HSE06 ΔSCF run on amorphous HfO2/amorphous SiO2 heterostructure, Hf atom (bonded to 5 O at 1.95 to 2.20 Å and 1 H at 2.02 Å; bonded to the added H; 0.8 Å into the amorphous HfO2 from the interface) at an O vacancy with added H (charge +1; 1.2 Å into the amorphous HfO2 from the interface) in a stack (remark: atoms' shifts narrowly missed their lab check; one small model of the interface; the frozen core made Hf's shifts 21% too large in test molecules) finished: core-level Hf 4f binding-energy shift (relative to the same atom without the defect) = 0.35 eV